Calculated properties

Compound  Space group  Case  Method  Remark  Result
MgZn3O4  Amm2  -1% strain applied along the [010] axis  rigid-ion Morse (force field)  -  E_strain 0.396 meV atom⁻¹; σ (uniaxial, tension positive) -1.018 GPa
C5Si7  P3m1  strained +5.4% in shear between [1-100] and [0001]  PET-MAD-S 1.6 (machine-learned potential)  -  E_strain 11.13 meV atom⁻¹; tangential stress 5.710 GPa
RbKTiCl6  F-43m  ε = +1% along [001], all other strain components zero  DFT (PBEsol)  -  E_strain 0.006 meV atom⁻¹; σ (uniaxial, tension positive) 0.210 GPa
GaAl2PAs2  P3m1  -0.5% strain applied along the [0001] axis  SevenNet-l3i5 (machine-learned potential)  -  E_strain 0.198 meV atom⁻¹; σ (uniaxial, tension positive) -0.559 GPa
PtPdTe4  P21/c  +2.4% uniaxial strain along [001]  PET-OMAD-S (machine-learned potential)  -  E_strain 2.138 meV atom⁻¹; σ (uniaxial, tension positive) 1.209 GPa
BaSrTi2O6  P4/mmm  +1.2% biaxial strain in the (100) plane  PET-OMAD-S (machine-learned potential)  -  E_strain 3.613 meV atom⁻¹; average in-plane stress (σ_xx + σ_yy)/2 (tensile > 0) 3.890 GPa
Si6CGe5  P3m1  under biaxial strain of -3% in the (0001) plane  DFT (PBEsol)  doubtful  E_strain 22.33 meV atom⁻¹
Fe3Co3Pd2Ni4  Cm  ε = +3.6% along [100], all other strain components zero  EAM (force field)  -  E_strain 10.73 meV atom⁻¹; σ (uniaxial, tension positive) 7.626 GPa
InGaPAs  R3m  under biaxial strain of +1.5% in the (0001) plane  DFT-LDA  -  E_strain 4.886 meV atom⁻¹; average in-plane stress (σ_xx + σ_yy)/2 (tensile > 0) 2.140 GPa
ZrS2  -  sheet, +0.75% uniaxial strain along a shortest lattice vector  DFT-LDA  -  E_strain 0.360 meV atom⁻¹; uniaxial membrane stress (negative in compression) 0.580 N/m
thortveitite (scandium disilicate)  C2/m  under biaxial strain of +1% in the (001) plane  DFT (PBE)  -  E_strain 1.515 meV atom⁻¹; average in-plane stress (σ_xx + σ_yy)/2 (tensile > 0) 2.249 GPa
orthorhombic perovskite BTO  -  under biaxial strain of +2% in the (001) plane  DFT-LDA  -  E_strain 10.79 meV atom⁻¹; average in-plane stress (σ_xx + σ_yy)/2 (tensile > 0) 7.045 GPa
Ge2Si3  C2/m  under biaxial strain of +2% in the (001) plane  PET-MAD-S 1.6 (machine-learned potential)  -  E_strain 7.994 meV atom⁻¹; average in-plane stress (σ_xx + σ_yy)/2 (tensile > 0) 2.937 GPa
WSe2 (tungsten diselenide)  -  2D form, uniaxially strained in-plane by +3%, normal to a shortest lattice vector  DFT (PBEsol)  -  E_strain 10.65 meV atom⁻¹; uniaxial membrane stress (negative in compression) 3.800 N/m
CaB2SnO6  R-3  under biaxial strain of -1% in the (10-10) plane  DFT (PBE)  -  E_strain 1.736 meV atom⁻¹; average in-plane stress (σ_xx + σ_yy)/2 (tensile > 0) -2.118 GPa
YGe2NbO8  I-4  +1% strain applied along the [100] axis  DFT (PBEsol)  -  E_strain 0.790 meV atom⁻¹; σ (uniaxial, tension positive) 2.642 GPa
ZrSnS4  -  2D form, uniaxial strain of +3% in the sheet plane, transverse to the shortest primitive vector, no Poisson relaxation  PET-MAD-S 1.6+D3(BJ) (machine-learned potential)  -  E_strain 6.555 meV atom⁻¹; uniaxial membrane stress (negative in compression) 1.794 N/m
Na2MgZnAs2  P-4m2  under biaxial strain of +1% in the (001) plane  PET-MAD-S 1.6 (machine-learned potential)  -  E_strain 1.190 meV atom⁻¹; average in-plane stress (σ_xx + σ_yy)/2 (tensile > 0) 0.880 GPa
PtSe2 (platinum diselenide)  -  2D form, uniaxial strain of +1% in the sheet plane, transverse to the shortest primitive vector, no Poisson relaxation  LAK  -  E_strain 0.998 meV atom⁻¹; uniaxial membrane stress (negative in compression) 0.810 N/m
chalcopyrite copper indium diselenide  I-42d  ε = +2.4% along [110], all other strain components zero  PBE+D4  -  E_strain 4.183 meV atom⁻¹; σ (uniaxial, tension positive) 2.222 GPa
TaNbO5  Pmn21  +1% strain applied along the [001] axis  DFT (PBE)  -  E_strain 0.866 meV atom⁻¹; σ (uniaxial, tension positive) 2.067 GPa
LiSbSe2  -  2D form, biaxial in-plane strain ε = +2%  revTPSS  -  E_strain 7.084 meV atom⁻¹; average in-plane stress σ_2D (+ tensile, − compressive) 2.696 N/m
GeSn7  P-43m  +0.8% strain applied along the [110] axis  GFN1-xTB (tight binding)  -  E_strain 0.393 meV atom⁻¹; σ (uniaxial, tension positive) 0.441 GPa
Co6Pd  P-3m1  under biaxial strain of -1.5% in the (0001) plane  MEAM (force field)  -  E_strain 6.551 meV atom⁻¹; average in-plane stress (σ_xx + σ_yy)/2 (tensile > 0) -6.184 GPa
LaYAl2O6  I-42m  -3% biaxial strain in the (001) plane, other dimensions held  PET-OMat-S (machine-learned potential)  -  E_strain 27.97 meV atom⁻¹; average in-plane stress (σ_xx + σ_yy)/2 (tensile > 0) -15.10 GPa
Ba2ZrSnO6  P4/mmm  +0.5% strain applied along the [100] axis  SevenNet-l3i5+D3(BJ) (machine-learned potential)  -  E_strain 0.291 meV atom⁻¹; σ (uniaxial, tension positive) 1.245 GPa
Sn2SeTe  P4/mmm  under biaxial strain of +0.75% in the (100) plane  r2SCAN meta-GGA  -  E_strain 0.958 meV atom⁻¹; average in-plane stress (σ_xx + σ_yy)/2 (tensile > 0) 0.702 GPa
FeNiP  Pm  under biaxial strain of +2% in the (010) plane  PET-OMat-S (machine-learned potential)  -  E_strain 7.814 meV atom⁻¹; average in-plane stress (σ_xx + σ_yy)/2 (tensile > 0) 5.292 GPa
KNaZn2F6  Fm-3m  +3% uniaxial strain along [001], other dimensions held  SevenNet-l3i5 (machine-learned potential)  -  E_strain 4.441 meV atom⁻¹; σ (uniaxial, tension positive) 3.285 GPa
PtTe2 (platinum ditelluride)  P-3m1  under biaxial strain of -0.5% in the (10-10) plane  MACE-MPA-0 (machine-learned potential)  -  E_strain 0.359 meV atom⁻¹; average in-plane stress (σ_xx + σ_yy)/2 (tensile > 0) -0.448 GPa
Sr3Ir2O7  Ccce  -2% uniaxial strain along [100]  SevenNet-l3i5 (machine-learned potential)  -  E_strain 1.822 meV atom⁻¹; σ (uniaxial, tension positive) -2.123 GPa
WMn2Sn  Fm-3m  under biaxial strain of +2.4% in the (001) plane  PET-MAD-S 1.6 (machine-learned potential)  -  E_strain 17.50 meV atom⁻¹; average in-plane stress (σ_xx + σ_yy)/2 (tensile > 0) 8.630 GPa